When the etch step (*O)2SiF2 + CF3(g) → (*O)SiF2• + *OCF3 (CF3• breaking the Si-O back bond, from the O side; once the site has reacted with 1 HF) on amorphous SiO$_{2}$ with 4.1×10¹⁴ F atoms/cm² (Si site with initial d(Si–F) = 1.56, 1.57 Å and d(Si–O) = 1.60, 1.60 Å, 1.45 nm² supercell) is calculated with transition-state theory on ωB97M-V//r²SCAN+rVV10 (remark: r2SCAN+rVV10 missed its lab check on barriers; one patch of a glass that a learned potential made; one site of one small amorphous model; semilocal DFT tends to lower or remove radicals' barriers; the surface is metastable, as it has a lower form), the log10 of the rate constant of crossing the barrier in s⁻¹ (from the adsorbed state, 25 °C) is -49.8, the log10 of the rate constant of crossing the barrier in s⁻¹ (from the adsorbed state, 250 °C) is -23.3 and the log10 of the rate constant of crossing the barrier in s⁻¹ (from the adsorbed state, 600 °C) is -9.2.